Calculated properties

When a 2D form of Fe2SSe (space group P21/m, no. 11) (1L) is calculated with PET-OMat-S (machine-learned potential) (remark: doubtful: it includes the strain energy of another functional's geometry), the E_f is -0.40 eV atom⁻¹.

When Mg2Hg2Se3S (space group Fmm2, no. 42) is calculated with PBEsol+D3(BJ), the mean atomic volume is 26.3 Å³/atom.